First-principles data

Formula & Symmetry & Theory & Result \\
\hline
C₂₀H₄₄Li₂N₄ & #2 & r2SCAN+rVV10 & stiffness coefficient c11 17.2 GPa; stiffness coefficient c12 8.7 GPa; stiffness coefficient c13 8.2 GPa; stiffness coefficient c22 23.4 GPa; stiffness coefficient c23 6.0 GPa; stiffness coefficient c33 17.3 GPa \\
SrAg₂SnSeS₃ & #1 & r2SCAN+rVV10 & stiffness coefficient c11 64.3 GPa; stiffness coefficient c12 33.1 GPa; stiffness coefficient c13 38.7 GPa; stiffness coefficient c22 58.4 GPa; stiffness coefficient c23 37.1 GPa; stiffness coefficient c33 77.8 GPa \\
AgPdF₆ & #9 & r²SCAN & stiffness coefficient c44 30.2 GPa; stiffness coefficient c55 14.9 GPa; stiffness coefficient c66 13.5 GPa; stiffness coefficient c15 6.6 GPa; stiffness coefficient c25 -6.7 GPa; stiffness coefficient c35 3.6 GPa \\
LaTmS₃ & #11 & r²SCAN & stiffness coefficient c11 125 GPa; stiffness coefficient c12 51.9 GPa; stiffness coefficient c13 54.7 GPa; stiffness coefficient c22 152 GPa; stiffness coefficient c23 55.5 GPa; stiffness coefficient c33 126 GPa \\
IrAu₂Sn₄ & #12 & r²SCAN & stiffness coefficient c11 176 GPa; stiffness coefficient c12 56.3 GPa; stiffness coefficient c13 64.1 GPa; stiffness coefficient c22 127 GPa; stiffness coefficient c23 89.1 GPa; stiffness coefficient c33 127 GPa \\
FeAl6 & Cmcm & r²SCAN & stiffness coefficient c11 264 GPa; stiffness coefficient c12 51.2 GPa; stiffness coefficient c13 66.4 GPa; stiffness coefficient c22 214 GPa; stiffness coefficient c23 90.4 GPa; stiffness coefficient c33 177 GPa \\
C₅H₈NO₄Tl & #4 & r2SCAN+rVV10 & stiffness coefficient c11 41.2 GPa; stiffness coefficient c12 23.3 GPa; stiffness coefficient c13 10.6 GPa; stiffness coefficient c22 39.9 GPa; stiffness coefficient c23 6.0 GPa; stiffness coefficient c33 41.2 GPa \\
Al₂CrS₄ & #2 & r²SCAN & stiffness coefficient c44 42.4 GPa; stiffness coefficient c55 26.5 GPa; stiffness coefficient c66 51.5 GPa; stiffness coefficient c14 -7.0 GPa; stiffness coefficient c15 5.7 GPa; stiffness coefficient c16 -4.7 GPa \\
Sr₄Ca₃Au₂ & #12 & r²SCAN & stiffness coefficient c11 31.1 GPa; stiffness coefficient c12 15.1 GPa; stiffness coefficient c13 13.5 GPa; stiffness coefficient c22 36.0 GPa; stiffness coefficient c23 14.8 GPa; stiffness coefficient c33 29.6 GPa \\
Sr₃Mn₂N₄ & #52 & r²SCAN & stiffness coefficient c44 24.4 GPa; stiffness coefficient c55 43.8 GPa; stiffness coefficient c66 43.9 GPa \\
DyRhIn₅ & #123 & r²SCAN & stiffness coefficient c11 141 GPa; stiffness coefficient c12 41.8 GPa; stiffness coefficient c13 55.4 GPa; stiffness coefficient c33 136 GPa; stiffness coefficient c44 37.8 GPa; stiffness coefficient c66 34.1 GPa \\
Hg(ClO₃)(OH) & #57 & r2SCAN+rVV10 & stiffness coefficient c44 4.9 GPa; stiffness coefficient c55 6.9 GPa; stiffness coefficient c66 13.5 GPa \\
C₂₄H₁₆F₄I₂N₂ & #2 & r2SCAN+rVV10 & stiffness coefficient c45 7.9 GPa; stiffness coefficient c46 -10.1 GPa; stiffness coefficient c56 -14.1 GPa \\
V4WMn3 & P4/mmm & r²SCAN & stiffness coefficient c11 247 GPa; stiffness coefficient c12 41.1 GPa; stiffness coefficient c13 48.8 GPa; stiffness coefficient c33 288 GPa; stiffness coefficient c44 91.2 GPa; stiffness coefficient c66 93.5 GPa \\
Ag2BiS3 & P-1 & r²SCAN & stiffness coefficient c11 75.9 GPa; stiffness coefficient c12 41.6 GPa; stiffness coefficient c13 37.0 GPa; stiffness coefficient c22 65.9 GPa; stiffness coefficient c23 26.1 GPa; stiffness coefficient c33 67.8 GPa \\
Nb₅GaSb₂ & #140 & r²SCAN & stiffness coefficient c11 324 GPa; stiffness coefficient c12 118 GPa; stiffness coefficient c13 98.7 GPa; stiffness coefficient c33 294 GPa; stiffness coefficient c44 84.2 GPa; stiffness coefficient c66 93.6 GPa \\
YCr₄Al₈ & #139 & r²SCAN & stiffness coefficient c11 233 GPa; stiffness coefficient c12 29.8 GPa; stiffness coefficient c13 40.9 GPa; stiffness coefficient c33 189 GPa; stiffness coefficient c44 88.5 GPa; stiffness coefficient c66 75.0 GPa \\
Bi2MnTiO6 & R3 & r2SCAN+U & stiffness coefficient c15 -9.4 GPa \\
Na₄BaSi₂Se₆ & #5 & r2SCAN+rVV10 & stiffness coefficient c46 5.2 GPa \\
TiNbSe₄ & #12 & r2SCAN+rVV10 & stiffness coefficient c46 -17.6 GPa \\
Lu₂ZnO₄ & #12 & r²SCAN & stiffness coefficient c44 41.6 GPa; stiffness coefficient c55 74.0 GPa; stiffness coefficient c66 88.2 GPa; stiffness coefficient c15 -44.1 GPa; stiffness coefficient c25 -32.4 GPa; stiffness coefficient c35 -12.0 GPa \\
TiO2 & Pnma & r²SCAN & stiffness coefficient c11 18.1 GPa; stiffness coefficient c12 -14.6 GPa; stiffness coefficient c13 4.1 GPa; stiffness coefficient c22 133 GPa; stiffness coefficient c23 63.4 GPa; stiffness coefficient c33 60.2 GPa \\
Hf₃Ru₄Zn & #123 & r²SCAN & stiffness coefficient c11 374 GPa; stiffness coefficient c12 127 GPa; stiffness coefficient c13 120 GPa; stiffness coefficient c33 382 GPa; stiffness coefficient c44 81.1 GPa; stiffness coefficient c66 99.2 GPa \\
WAlB4 & Immm & r²SCAN & stiffness coefficient c11 621 GPa; stiffness coefficient c12 150 GPa; stiffness coefficient c13 108 GPa; stiffness coefficient c22 600 GPa; stiffness coefficient c23 137 GPa; stiffness coefficient c33 426 GPa \\